Calculated properties

formula  symmetry  experimental value  theory  static relative permittivity
Zn₄Li₇NaSe₄S₄  P3m1  -  DFT (r2SCAN)  11.5
Ti₂Ca₃O₇  Cmc2₁  static permittivity = 46 (ceramic, at 2.69 GHz)  HSEsol  60.9
BiTaOF6  Aem2  -  r2SCANh  20.9
ZnBe4(CN2)5  C2  -  r2SCANh  6.5